First-principles data

* NiRuGe in Cm: r²SCAN hyperbolic bandwidth 0.00 eV, interband ε2 averaged over 800–2500 nm 47
* SrPd2GaSb in P4/nmm: r²SCAN hyperbolic bandwidth 0.00 eV, interband ε2 averaged over 800–2500 nm 32